α-cristobalite SiO₂(101) surface with 4.9 single silanol groups/nm², reaction O-Zr(NEtMe)2(OH)* + H2O → O-Zr(NEtMe)(OH)2* + HNEtMe (co-reactant's ligand exchange; following O-H* + Zr(NEtMe)4 → O-Zr(NEtMe)3* + HNEtMe and then O-Zr(NEtMe)3* + H2O → O-Zr(NEtMe)2(OH)* + HNEtMe; the grafted Zr is bonded to one O and one OH of the surface), A_cell = 1.63 nm²
functional: RPBE//r²SCAN+rVV10
remark: r2SCAN+rVV10 missed its lab check on barriers
activation energy Ea measured from the adsorbed state: 0.67 eV
E(TS) − E(separated reactants): 0.24 eV
reverse barrier height measured from the adsorbed product state: 1.39 eV
overall ΔE‡ including the desorption step (greatest rise from any state to any that follows it): 0.67 eV